Compound; Space group; Case; Functional; Remark; Result
aqueous conversion of [TaO(C2H4NO2)(OH)3]⁻ (distorted octahedral, singlet, ligand bound by 1 amine N and 1 carboxyl O) to [TaO(C2H5NO2)(OH)4]⁻ (octahedral, singlet, ligand bound by 1 carboxyl O, protonated at amine N); -; "balanced by liquid water; ligand, in any protonation state: glycinate"; r2SCAN-D4/SMD//B3LYP-D4 with no outer waters; not checked against measurements; standard Gibbs energy change at 25 °C 18.3 kJ/mol
zinc-blende BP; F-43m; Ge on P's site, charge -1, no free-carrier scattering, 1e20 defects/cm³; HSE06 (partly with r2SCAN force constants) + T-matrix and Boltzmann transport; the same calculation in r2SCAN missed its lab check on dopants that give free carriers; "reduction of the lattice thermal conductivity at 300 K 60 %; added thermal resistivity at 300 K 2.8 m K/kW"
Sn-site Na in free-standing 1T-SnS2 single layer; -; -; hybrid DFT (HSE06); "the same atoms are lower as another defect; a lower bound, as the guest's own compounds aren't counted; not checked against measurements"; "formation energy when neutral (Sn-rich, with Na from bcc Na) 2.04 eV; formation energy when neutral (S-rich, with Na from bcc Na) 0.68 eV"
gas-phase reaction SiH3(NsBu2) → SiH(NsBu2) + H2; -; -; transition-state theory on r2SCAN-D4//PBE0-D3(BJ); not checked against measurements; "log10 of the high-pressure rate constant in s⁻¹ (200 °C) -12.7; log10 of the high-pressure rate constant in s⁻¹ (300 °C) -8.1; log10 of the high-pressure rate constant in s⁻¹ (400 °C) -4.9"
trisilicon tetranitride; -; Si primary knock-on atom (PKA), β-Si3N4 type, single 39.1 eV recoil event from a site 4-fold coordinated by N, 182-atom simulation cell at 0 K, initial velocity ≈3° from antiparallel to one atom-to-neighbor bond vector, 68° from head-on with a bonded atom and 87° from the c-axis, N lying 4.8 Å along the initial line of flight and 1.4 Å off it; r2SCAN molecular dynamics; -; "distance of the struck atom from its site (at 37.49 fs) 4.47 Å; distance of the struck atom from its site (at 56.47 fs) 5.02 Å; distance of the struck atom from its site (at 82.12 fs) 5.26 Å; distance of the struck atom from its site (at 124.63 fs) 5.29 Å; distance of the struck atom from its site (at 185 fs) 5.75 Å"
AlN (wurtzite), In content 25% of all cation sites, adjacent basal planes filled in turn by In; -; no external stress, supercell composition Al36In12N48; r2SCAN+rVV10; -; "effective coordination number of In 3.9; mean bond length of In 2.087 Å; effective coordination number of Al 4.0; mean bond length of Al 1.917 Å; effective coordination number of N 3.8; mean bond length of N 1.947 Å"
amorphous In-Ga-Zn oxide (In:Ga:Zn = 1:3:2); -; "Zn atom (bonded to 5 O; 3.23 Å from the defect) at interstitial H (charge -1; as H on metal; nearest metals Zn at 1.7 Å, In at 1.8 Å, Ga at 2.8 Å, In at 3.2 Å and Zn at 3.2 Å)"; DFT (r2SCAN); "not checked against measurements; a learned potential made the glass; the structure isn't a minimum in HSE06; usually not the lowest form at this charge; without the cell's charged background, about 0.2 eV higher per unit of positive charge; with the core hole its sign may differ"; "initial-state Zn 1s binding-energy shift (relative to its element's mean in the defect-free film) -0.71 eV; initial-state Zn 1s binding-energy shift (relative to the same atom without the defect) -0.07 eV"
tungsten silicide; I4/mmm; stacking fault in the (110) plane, displacement vector 1/4[1-11], under 2% biaxial tension in the fault plane; LDA on r2SCAN geometries; the same calculation in r2SCAN missed its lab check; fault energy 372 mJ/m²
the reaction Al(Me-amd)Cl* → AlCl* + Me-amd* on Al-terminated RuAl(100); -; Me-amd: N,N'-dimethylacetamidinate; optB88-vdW//rev-vdW-DF2; the same calculation in rev-vdW-DF2 missed its lab check; activation barrier from the adsorbed reactant 0.57 eV
amorphous InGaZnO_x (In/Ga/Zn molar ratio 2/1/3); -; "H atom (of a hydroxyl; nearest O at 1.009 and 1.65 Å; its O has In at 2.12 Å (which has 5 O), Zn at 2.24 Å (5 O), In at 2.28 Å (6 O)) at interstitial H (charge +1; as a hydroxyl; nearest metals Zn at 2.5 Å, In at 2.7 Å, In at 2.7 Å, In at 2.7 Å and Zn at 2.9 Å)"; LAK on r2SCAN geometries; "such values missed their lab check, which had only other elements; a learned potential made the glass; includes a lasting rearrangement of the glass"; "quadrupole coupling C_Q of ²H 0.172 MHz; field-gradient asymmetry η 0.07"
a-HfO2 (6.7 OH/nm²); -; "surface Hf atom (bonded to 6 O, and to Cl of the adsorbate; 3.1 Å below the adsorbate-free surface's top heavy atom) beside the adsorbed product of the step O-H* + HfCl4 → O-HfCl3* + HCl, surface coverage 0.84 nm⁻²"; r2SCAN ΔSCF on r2SCAN+rVV10 geometries; "its lab check passed, but had no case like this; one small patch, and a learned potential made the glass; the product may have lower forms; less sure for a transition metal in a compound"; "core-level Hf 4f7/2 binding-energy shift (relative to the substrate's own line) 0.54 eV; initial-state part of the Hf 4f7/2 shift (relative to the substrate's own line) 0.48 eV; final-state (screening) part of the Hf 4f7/2 shift (relative to the substrate's own line) 0.06 eV"
the aqueous cleavage of the Si-H bond of Si(GeH3)F2-H (a cluster model of SiGe) by water; -; 3 further explicit waters, in pure water, associative path; ωB97M-V/SMD//B3LYP-D4; this method missed its lab check; "electronic energy of the reactant complex relative to the separated reactants -24.8 kJ/mol; electronic energy of the first transition state relative to the separated reactants (Si-O forms and 2 H transfers) 2.4 kJ/mol; electronic energy of the intermediate relative to the separated reactants (adduct) -26.8 kJ/mol; electronic energy of the second transition state relative to the separated reactants (Si-H breaks and H transfer) 28.8 kJ/mol; electronic energy of the product complex relative to the separated reactants -98.5 kJ/mol"
tausonite (strontium titanium trioxide); -; In_Sr; DD-RSH-CAM; -; "distance from the In atom to its nearest neighbour, O (charge +1) 2.24 Å; displacement of the In atom from the lattice site (charge +1) 0.49 Å; distance from the In atom to its nearest neighbour, O (charge -1) 2.80 Å; displacement of the In atom from the lattice site (charge -1) 0.01 Å"
amorphous Al2O3 with a surface OH density of 7.2 nm⁻²; -; "band of the symmetric Al-O stretch of OH bonded to two Al (mixed with the skeletal bend at Al bonded to five O; one mode per cell), 1.1 nm² supercell"; rev-vdW-DF2; "not checked against measurements; one small patch, and a learned potential made the glass; less sure, as it couples to atoms that were held"; infrared intensity (per cell, field normal to the surface) 17 km/mol
gaseous WHF2; -; name: difluorohydridotungsten; ωB97M-V//ωB97X-D3(BJ); a ground state's spin is unsure; "change in the cation's energy on relaxing from the neutral's geometry -0.53 eV; change in the anion's energy on relaxing from the neutral's geometry -0.16 eV"
C diffusion into the Al-terminated θ-CuAl2(001) surface; -; 1.4 × 10¹⁴ C atoms/cm², from the preferred adsorption site to the preferred site up to 2.15 Å below the surface; BEEF-vdW on rescaled rev-vdW-DF2 geometries; not checked against measurements; overall barrier (without zero-point energy) 1.26 eV
otherwise clean In0.25Ga0.75N(10-10); -; "reaction Mg(C5H5)2(g) + NH2* → NH(MgC5H5)* + C5H6(g) (exchange with a surface group; the two bonds swap partners) at a surface Ga atom, a neighbouring N bears H, 1.39 nm² cell"; HSE06-D3(BJ)//r2SCAN+rVV10; "not checked against measurements; one random arrangement of the alloy"; "reaction energy (from the separated reactants to the separated products) -0.50 eV; reaction energy (from the separated reactants to the adsorbed products, before desorption) -1.65 eV; desorption energy of the gaseous product 1.15 eV"
amorphous SiC:H dielectric whose H atomic fraction is 42% (represented by Si40C44H60); -; one CO2 molecule, bottleneck of one cell, d(center–nearest atom) = 1.48 Å in the unperturbed host, guest–host d_min = 2.00 Å for C···H; r2SCAN on r2SCAN+rVV10 geometries; "not checked against measurements; the glass is a bond-switching model; for the intact gas, which may also react with the glass"; "barrier to permeation (highest point of the easiest path through the glass, relative to the free gas) 1.15 eV; barrier to diffusion (highest point of the easiest path through the glass, relative to the lowest site) 1.19 eV"
zincblende SiGe; F-43m; Fe_i, an ordered alloy, charge 0, spin 1, about Td symmetry, nucleus: Si with 4 Ge at 2.39 to 2.40 Å, 4.61 Å from the atom with the most spin, mean of 12 alike; hybrid DFT (HSE06); the isotropic part lacks core polarization; "principal ²⁹Si hyperfine value (smallest in size) -2.11 MHz; principal ²⁹Si hyperfine value (middle in size) -2.25 MHz; principal ²⁹Si hyperfine value (largest in size) -3.37 MHz"
anatase TiO2 co-doped with 2 La and 1 Mo on Ti sites per 8 formula units; -; lowest in energy of the arrangements tried, cell shape and volume relaxed; HSE06 on r2SCAN+rVV10 geometries; "the same calculation in r2SCAN+rVV10 missed its lab check; the rutile cell is partly reconstructed; the anatase cell is probably only metastable; the anatase cell is partly reconstructed; these methods wrongly put other TiO2 phases below rutile"; energy relative to the rutile phase -155.1 meV per formula unit
wurtzite-structure Al0.67Sc0.33N with 8.33% of its cation sites occupied by Y; -; (0001) film, equibiaxial strain +2%, one SQS realization (Al28Sc16Y4N48), lowest unconstrained path found for polarization switching in 48 f.u.; DFT (PBEsol); not checked against measurements; switching barrier 36.4 meV per formula unit
amorphous InGaZnO_x (In/Ga/Zn molar ratio 3/1/2); -; "In atom (bonded to 5 O; 2.17 Å from the defect) at an O vacancy (charge +2; the missing O was bonded to 2 In and 1 Ga; nearest metals In at 2.2 Å, In at 2.5 Å, Ga at 3.0 Å, Ga at 3.1 Å and In at 3.3 Å)"; DFT (r2SCAN); "not checked against measurements; a learned potential made the glass; includes a lasting rearrangement of the glass; without the cell's charged background, about 0.2 eV higher per unit of positive charge; with the core hole its sign may differ"; "initial-state In 1s binding-energy shift (relative to its element's mean in the defect-free film) 0.44 eV; initial-state In 1s binding-energy shift (relative to the same atom without the defect) 0.01 eV"
cubic gallium monophosphide; -; V_Ga-H_i associate, charge 0, C3v symmetry, atom: the defect's H, with 1 P as neighbours; DFT (r2SCAN); a nearby empty level may soften the modes too much; "single-atom (Einstein) wavenumber (stiffest axis, with all other atoms held) 2354 cm-1; single-atom (Einstein) wavenumber (middle axis, with all other atoms held) 609 cm-1; single-atom (Einstein) wavenumber (softest axis, with all other atoms held) 606 cm-1"
B2 TiRh; Pm-3m; r2SCAN structure; HSE06 + Boltzmann transport with a constant mean free path; "the same calculation in r2SCAN missed its lab check; the lattice has imaginary phonons at 295 K in one or more functionals"; "apparent carrier density from the size of the mean Hall coefficient at 295 K 7.06 ×10²² cm⁻³; Hall mobility at 295 K per nm of mean free path 1.58 cm²/(V s)"
clean In2O3(111), bixbyite (D5_3) structure; -; reaction In(CH3COO)* + CH3COOH(g) → In(CH3COO)2* + H* (on O) at a top In atom (originally bonded to 5 O), surface unit cell of 1.78 nm²; HSE06-D3(BJ)//r2SCAN+rVV10; "not checked against measurements; a state may be metastable"; reaction energy of the ligand's uptake -0.96 eV
amorphous InGaZnO_x (In/Ga/Zn molar ratio 2/1/1); -; "O atom (bonded to 1 In, 2 Ga and 1 Zn; 2.56 Å from the defect) at an O vacancy holding two H (charge 0; as two H on metals; the missing O was bonded to 2 Ga and 1 Zn; nearest metals Ga at 1.9 Å, Zn at 1.9 Å, Ga at 2.2 Å, Ga at 2.8 Å and In at 3.6 Å)"; LAK on r2SCAN geometries; "such values missed their lab check; a learned potential made the glass; includes a lasting rearrangement of the glass; the sign means little, as η is near 1"; quadrupole coupling C_Q of ¹⁷O 2.65 MHz
NiCl2 (10-14); -; reaction Ni* + 2 Cl* + HNMe2(g) → Ni vacancy + NiCl(NMe2)(g) + HCl(g) at a top Ni atom (originally bonded to 5 Cl), surface unit cell of 1.44 nm²; rev-vdW-DF2//r2SCAN+rVV10; "r2SCAN+rVV10 missed its lab check on which materials etch; its electronic state is in doubt"; overall reaction energy per atom removed 3.29 eV
NCO neutral loss (SiCl3(NCO)⁻ → SiCl3⁻, gas phase); -; -; ωB97M-V//ωB97X-D3(BJ); not checked against measurements; dissociation energy at 0 K 2.74 eV
aqueous C6H6NO2⁺; -; "singlet, protonated at carboxyl O and ring N; ligand, in any protonation state: picolinate"; B3LYP-D4/C-PCM with 12 explicit outer waters; -; "mean number of hydrogen bonds donated to the outer waters 2; mean number of hydrogen bonds accepted from the outer waters 1.7"
Rh–O bond scission of RhO* to Rh* + O* over Rh(211); -; -; harmonic transition-state theory on optB88-vdW//rev-vdW-DF2; the same calculation in rev-vdW-DF2 missed its lab check on barriers; "log10 of the forward rate constant in s⁻¹ (200 °C) 6.4; log10 of the forward rate constant in s⁻¹ (300 °C) 7.5; log10 of the forward rate constant in s⁻¹ (400 °C) 8.3; log10 of the backward rate constant in s⁻¹ (300 °C, per site at unit coverages) 8.4"
metathesis reaction MoO2Br2 + SiH2Cl2 → MoO2BrCl + SiH2BrCl in the gas phase; -; -; r2SCAN-D4//ωB97X-D3(BJ); not checked against measurements; reaction enthalpy at 298 K 9.4 kJ/mol
Hf in place of Al at the 180° domain wall on (10-10) in wurtzite AlN; -; the zigzag inversion boundary IDB*, charge +1, one defect per 93 Å² of wall, wall moving held flat; PBEsol on r2SCAN+rVV10 geometries; "not checked against measurements; uncorrected for its images' field, which can attract the wall"; "barrier for the wall to step through the defect (easier direction) 2.614 eV; barrier for the wall to step through the defect (harder direction) 2.644 eV; highest overall climb for the wall to pass the defect (easier direction) 2.930 eV; highest overall climb for the wall to pass the defect (harder direction) 2.956 eV"